DFT results

formula  space group  system  functional  result
Ba2TiS4  Pnma  -  r2SCAN+rVV10  ΔEf -2.14 eV/atom
V3MoO6  #146  double counting: fixed, bands: pbesol, kelvin: 600  PBEsol+DMFT at 600 K with a fixed double counting, paramagnetic  gap in the paramagnetic DMFT spectral function 0.0 eV; largest long-time local moment (z component, paramagnetic DMFT) 1.88 μB; maximum DMFT instantaneous local moment √⟨m_z²⟩ 2.24 μB
AgPtO2  #10  -  r2SCAN  rigidity modulus 29 GPa; Young modulus 80 GPa
Al3CrO6  #146  -  r2SCAN  ΔEf -3.09 eV/atom
Ni6AlSn  #123  -  r2SCAN  calculated density 8.78 g cm⁻³; ΔE vs. competing phases 12 meV per atom; cohesive energy 4.61 eV/atom; density of states at the Fermi level 0.41 per eV per atom
Li3Zn2SbO6  #12  -  r2SCAN  mean atomic volume 9.6 Å3/atom
antifluorite Na2O  -  -  AFQMC on cohesion (against r2SCAN)  change in cohesive energy on going from DFT to auxiliary-field QMC 0.04 eV/atom
half-Heusler LiCaP  -  -  AFQMC on cohesion (with the RPA's size correction)  AFQMC cohesive energy 3.39 eV/atom; proportion of the cohesion energy arising from correlation effects 36.9 %